{"formula": "Cl at the Σ13 (431)[-111] symmetric tilt grain boundary in bcc Mo", "case": "one solute atom per 1.01 nm²", "xc": "r2SCAN meta-GGA", "remark": "this method missed its lab check", "energy change on moving the solute from a substitutional site in bulk Mo to the most stable segregation site [eV]": -1.75}